When Pt2CuAl (I4/mmm) is calculated with MACE-MPA-0 (machine-learned potential), the volume is 14.1 Å³ per atom.

When AlLa3Zn2 (110) (No. 123) (d_slab = 10.4 Å) is calculated with HSE (remark: doubtful: it includes the strain energy of another functional's geometry), the surface energy is 0.80 J/m².